Computed values

formula & space group & system & functional & vibrational energy ħω of Ar in the fixed host (lowest of three modes) [meV] & vibrational energy ħω of Ar in the fixed host (middle of three modes) [meV] & vibrational energy ħω of Ar in the fixed host (highest of three modes) [meV] \\
\hline
RhAl & Pm-3m & bound Ar–vacancy pair, with the vacancy on the Al site,, Ar next to 8 Rh and 6 Al & r2SCAN meta-GGA & 31 & 31 & 31 \\